At the r2SCAN on r2SCAN+rVV10 geometries level, one CO molecule in amorphous hydrogenated silicon carbonitride (a-SiCN:H) containing 21 at.% hydrogen (Si46N32C26H28 model) (at one cell's lowest site, centred 2.15 Å from the nearest atom of the undisturbed glass, closest contact O to H 2.08 Å) (remark: not checked against measurements; the glass is a bond-switching model; for the intact gas, which may also react with the glass) shows a solution energy (from the free gas, negative if bound) of 0.41 eV.
According to transition-state theory on ωB97M-V//r2SCAN+rVV10, the reaction [CHO2]* + Mo(CO)6 → [CHO2]Mo(CO)5* + CO at a full inhibitor layer of HCOOH (bound by HCOOH + OH* → CHO2* + H2O; 4.1 per nm²), less one molecule per cell, on a-SiO2 (4.1 OH/nm²) (1.45 nm² cell, gas at 10 Pa) (remark: not checked against measurements; one patch of a glass that a learned potential made; the slab has a lower form; with estimated vibrations) has a Arrhenius activation energy of desorption of the gaseous product (250 °C) of 0.07 eV and a log10 of the rate constant of desorption of the gaseous product in s⁻¹ (250 °C) of 12.9.
At the DFT-r2SCAN level, Ru (ruthenium metal) (#194) (in shear on (0001) along [1-100], other stresses relaxed) shows a true shear stress (at 17.5% shear strain) of 10.1 GPa.
According to DFT-PBEsol, rock-salt AlN co-doped with 8.33 at.% Mg and 8.33 at.% Si (cation basis) (stress-free, one quasi-random Al40Mg4Si4N48 cell) (remark: the same calculation in r2SCAN+rVV10 missed its lab check) has an energy relative to the wurtzite phase of 199.1 meV per formula unit.
At the DFT-PBEsol level, 1L-GeS in the SnS-type phase (at -2% biaxial strain, relaxed from a polar start) (remark: not checked against measurements) shows a valence band maximum relative to the vacuum above of -4.264 eV and a conduction band minimum relative to the vacuum above of -3.363 eV.
At the DFT-r2SCAN level, a Zn atom (bonded to 4 O; 3.45 Å from the defect) at interstitial H (charge -1; as a hydroxyl; nearest metals Zn at 2.2 Å, In at 2.5 Å, In at 2.7 Å, Ga at 3.3 Å and Ga at 3.3 Å) in amorphous indium gallium zinc oxide with an atomic ratio of In:Ga:Zn = 3:1:2 (remark: not checked against measurements; a learned potential made the glass; the structure isn't a minimum in HSE06; it may ionize in a larger cell; metals trap two of the electrons, and in HSE06 such forms are almost never as stable as charge +1; includes a lasting rearrangement of the glass; without the cell's charged background, about 0.2 eV higher per unit of positive charge; with the core hole its sign may differ) shows an initial-state Zn 1s binding-energy shift (relative to its element's mean in the defect-free film) of 0.47 eV and an initial-state Zn 1s binding-energy shift (relative to the same atom without the defect) of 0.67 eV.
According to RPBE at r2SCAN's lattice, interstitial C in monoclinic hafnium dioxide (#14) (charge +2, C1 symmetry, local vibrational mode: the 3rd highest of 3, mostly of atoms other than the defect's C) (remark: its lab check passed, but had no case like this; may lie within the host's longitudinal optical band) has a harmonic wavenumber of 825 cm-1.
According to r2SCAN+rVV10, the etch step (*Si)2(*SiH)SiH + F2(g) → (*Si)2SiHF + *SiHF (F2 breaking the Si-Si dimer bond) on Si(100)-(2×1) slab fully H-capped at the dimers, one H per dimer atom (1.18 nm² cell) has a length of the new Si-F bond in the product (shorter of two) of 1.60 Å and a length of the new Si-F bond in the product (longer of two) of 1.60 Å.
According to DFT-r2SCAN, Au2HfAl (#225) (remark: the lattice has imaginary phonons at 295 K in one or more functionals) has a lattice constant a of 6.573 Å. When Au2HfAl (Fm-3m) is measured, a = 6.55 Å (Cu2AlMn type, from two-phase alloy of this nominal composition, X-ray powder diffraction).
At the harmonic transition-state theory on RPBE//rev-vdW-DF2 level, the reaction Co(CH2CHCH)(CO)3* → Co(CO)3* + CH2CHCH* on Co(0001) (remark: a ligand is bound by another atom than usual; the saddle is mainly another motion than the bond's breaking) shows a log10 of the backward rate constant in s⁻¹ (300 °C, per site at unit coverages) of 10.7.
According to r2SCAN+rVV10, the RP-type layered perovskite Sr5Ti4O13 ((001) film at 0% biaxial strain, space group Ccce, the ideal Ruddlesden-Popper cell's axes a ≤ b) (remark: not checked against measurements) has a lattice constant a of 3.893 Å, a lattice constant b of 3.893 Å, a lattice constant c of 35.888 Å, a volume per formula unit of 271.91 Å³ and a mean bond angle at the anions that join octahedra of 176.9 degrees.
According to r2SCAN+rVV10//rev-vdW-DF2, the surface reaction NH3_ads → NH2_ads + H_ads on Mo(110) with 1.7 × 10¹⁴ cm⁻² of preadsorbed C6H6 (1.75 nm² cell) (remark: the same calculation in rev-vdW-DF2 missed its lab check on clean surfaces' barriers; the clean surface's cell may differ in width) has an energy of the transition state less that on the clean surface, both relative to the gas of 0.18 eV.
At the DFT-HSE06 level, the vacancy in diamond-cubic germanium (#227) (net spin 0 μB at charge 0 and 1 μB at charge -1) (remark: the spin is unsure; the carrier changes its orbital on the way; from an extrapolated curve; such barriers missed their lab check, and real ones can be far lower) shows a classical capture barrier from the configuration-coordinate curves (electron capture at charge 0) of 1.20 eV and a classical capture barrier from the configuration-coordinate curves (hole capture at charge -1) of 0.32 eV.
According to transition-state theory on r2SCAN+rVV10, the reaction Mo(cht)(CO)3 → C10H7MoO3* + H* (by C-H scission; Mo(cht)(CO)3 = tricarbonyl(cycloheptatriene)molybdenum) at a full inhibitor layer of bis(dimethylamino)dimethylsilane (bound by SiMe2(NMe2)2 → SiC4H12N* + C2H6N*; 1.3 per nm²) on clean (110) facet of W (1.48 nm² cell, gas at 10 Pa) (remark: not checked against measurements; from a constrained structure, not a true saddle; the inhibitors move aside, over an unknown barrier; the top may be a constrained point on the way into the layer; with estimated vibrations) has a log10 of the net rate per site in s⁻¹, ignoring competing reactions (150 °C) of -12.2, a log10 of the net rate per site in s⁻¹, ignoring competing reactions (250 °C) of -10.9 and a log10 of the net rate per site in s⁻¹, ignoring competing reactions (350 °C) of -9.9.
At the r2SCAN+rVV10 level, a NaCl-type SrO–BaO superlattice with (111) orientation (1 and 1 cation planes in turn, stress-free) (remark: not checked against measurements) shows an energy relative to 0.5 rock-salt SrO + 0.5 rock-salt BaO of 44.7 meV per formula unit.
According to RPBE//rev-vdW-DF2, the reaction CH2CCCHCHC* → CHCCCHCHC* + H* on Al/Ir-terminated IrAl(110) has an activation barrier from the adsorbed reactant of 1.35 eV.